First-principles data

Within r²SCAN, MgPd$_2$Al$_3$ (space group P6/mmm) is found to have a main component V$_{zz}$ of the EFG tensor at Pd of 3.82 ×10²¹ V/m², an EFG asymmetry parameter η at the Pd site of 0.69, a Pd quadrupolar coupling constant C$_Q$ (absolute value) of 60.9 MHz and a highest-frequency Pd NQR line of 17.0 MHz.